First-principles data

According to r²SCAN, the (100) surface of Ga2Si2O7 (C2/c) has an E$_{ads}$(H$_{2}$O) of -1.15 eV. At the HSE06+D3 level, ZnWN2 (P63mc) shows a magnetic moment per atom of 0.0 μ_B/atom. According to r²SCAN, the (112) surface of Li2MgGeTe4 (I-4) has a γ$_{surf}$ of 0.4 J/m2. According to r²SCAN, a (001)-oriented AlFe$_{5}$Mn$_{2}$ surface (#123) has a γ$_{surf}$ of 2.3 J/m2. According to HSE, Sr5W3O14 (Cc) has a ΔE$_{f}$ of -2.7 eV/atom. According to r²SCAN, a (010)-oriented Bi$_{2}$La$_{3}$Te surface (#71) (remark: on (010), next to La) has an adsorption energy ΔE$_{ads}$ of H$_{2}$O dissociated into neighboring fragments, calculated with r2SCAN of -0.96 eV. According to r²SCAN+U+rVV10, Ga$_{2}$Mn$_{3}$O$_{8}$ (#12) has an average volume per atom of 11 Å³/atom. According to r²SCAN, a neutral vacant O site (Vac$_{O}$) in perovskite cadmium metastannate (oxygen-rich environment) has an E$_{form}$ of 4.2 eV. According to r²SCAN, a (10$\bar{1}$1)-oriented hexagonal GST-147 surface has a γ$_{surf}$ of 0.2 J/m2. At the r²SCAN level, Ti2NbC3 (P-3m1) shows a calculated band gap E$_{g}$ of 0.0 eV. According to r²SCAN, Al$_{5}$InSr$_{5}$ (#187) has an average volume per atom of 29 Å³/atom. According to r²SCAN, CaAl$_{2}$O$_{4}$ (monocalcium aluminate) (#11) has a ΔE$_{f}$ of -3.3 eV/atom. Experiment gives CaAl2O4 (P21/c) a formation enthalpy of -2326.3 kJ/mol (298.15 K). According to r²SCAN, PtScSi (#62) has a compression modulus of 161 GPa. According to r²SCAN+U, β-CrSr$_{2}$O$_{4}$ (remark: the magnetic order is undecided) has a maximum on-site magnetic moment of 1.52 μ_B, a μ_0M_s of 0.00 T and an energy advantage of parallel spin alignment over the best alternative arrangement of -1 meV per magnetic atom. At the r²SCAN+rVV10 level, a (11$\bar{1}$)-oriented AlSbI$_{6}$ surface (#12) shows a γ$_{surf}$ of 0.1 J/m2. According to HSE, BaNb$_{2}$O$_{6}$ (barium metaniobate) (#51) has a HSE06 Fermi surface complexity factor for electrons of 5.2, a m$_{e}$* (HSE06, lightest direction) of 0.30 mₑ, a largest principal electron effective mass (HSE06) of 21.26 mₑ, a minimum same-k energy spacing from the lowest conduction band to the next near the conduction band minimum in HSE06 of 0.00 eV, an assured electron complexity factor (HSE06) of 5.2 and an assured m*$_{DOS}$,e (HSE06) of 1.98 mₑ.